First-principles data

| Compound | Symmetry | Case | Method | Remark | Substitution energy [eV] |
|---|---|---|---|---|---|
| MoSnS$_4$ | Pmmn, no. 59 | As atom occupying a S lattice site (AsS) (next to 2 Mo and 1 Sn), 1 in 16 | PBE+D3(BJ) | - | 1.18 |
| CrV$_3$O$_8$ | Cmmm, no. 65 | Sc atom occupying a vanadium lattice site (Sc$_{V}$) (site 2 of 2), 1 in 6 | DFT-PBEsol | - | -2.15 |
| CoTiSi | P31m, no. 157 | Ga atom occupying a Si lattice site (GaSi) (next to 3 Co and 6 Ti), 1 in 9 | SevenNet-l3i5 (machine-learned potential) | - | 1.21 |
| GeBi$_2$S$_2$Te$_2$ | - | Se atom occupying a S lattice site (SeS) (6-fold site) in a sheet, 1 in 8 | PET-OMat-S (machine-learned potential) | - | 0.03 |
| alpha-silicon nitride | - | C atom occupying a N lattice site (CN) (site 2 of 4), 1 in 16 | SevenNet-l3i5 (machine-learned potential) | - | 3.45 |
| ordered AlSe$_{0.75}$S$_{0.25}$ | P3m1, no. 156 | Ge atom occupying an Al lattice site (GeAl) (site 3 of 4), 1 in 16 | r2SCAN+D3(BJ) | doubtful | 2.03 |
| WHf$_3$Si$_8$ | Amm2, no. 38 | Ta atom occupying a Hf lattice site (TaHf) (site 2 of 2), 1 in 12 | DFT-r2SCAN | doubtful: the cells may differ in a second way, such as a distortion that only some of them made, so their differences needn't come from the stated change | 0.77 |
| W$_2$CTa | R$\bar{3}$m, no. 166 | Al atom occupying a Ta lattice site (AlTa), 1 in 7 | DFT-r2SCAN | - | -0.51 |